bare W(110), HfI4 adsorbed on a full inhibitor layer of butanethiol (bound by BuSH → C4H9* + S* + ½ H2; 2.7 per nm²), 1.48 nm² cell | optB88-vdW//r2SCAN+rVV10 (remark: not checked against measurements) | ΔE_ads for the molecularly adsorbed state (negative = stable): -0.98 eV
CH-precovered Ru(0001) (9.8 CH per nm²) with adsorbed NH3, 1.02 nm² cell | rev-vdW-DF2 | Bader charge on the adsorbate (net): 0.15 e | work function change upon adsorption, ΔΦ: -0.50 eV | highest adsorbate normal-mode frequency (harmonic approximation): 3453 cm^-1
alpha-quartz SiO2 (P3221), As on Si's site next to F on O's site, charge -2 | r²SCAN | Bader charge of one O atom 3.6 Å from the defect center: -1.61 e | mean QTAIM charge q(O) of 3 atoms 3.8 Å from the centre of the defect: -1.61 e | Bader charge of one O atom 4.0 Å from the defect center: -1.60 e | Bader charge of one Si atom 4.1 Å from the defect center: 3.22 e | Bader charge of one O atom 4.5 Å from the defect center: -1.61 e | Bader charge of one O atom 4.6 Å from the defect center: -1.61 e
(110)-cut slab of B1-MgO (Fm-3m) with 10 cationic layers and vacuum on both sides, 2×2 cell, with 1 NH3 taken up on each face per 50 Å² cell | LDA on r2SCAN+rVV10 geometries (remark: not checked against measurements; sensitive to the arrangement of H) | magnitude of the vacuum potential step across the slab: 0.00 eV